DFT results

formula & symmetry & system & method & remark & S at carrier concentration 1e+18 cm⁻³ and T = 600 K [uV/K] & S at carrier concentration 1e+19 cm⁻³ and T = 600 K [uV/K] & S at carrier concentration 1e+20 cm⁻³ and T = 600 K [uV/K] & S at carrier concentration 1e+21 cm⁻³ and T = 600 K [uV/K] \\
\hline
beta-Li3TaO4 & C2/c & holes & r2SCAN + spin-orbit coupling & The holes are so heavy that they may hop rather than move in bands, which the calculation assumes & 850 & 652 & 454 & 260 \\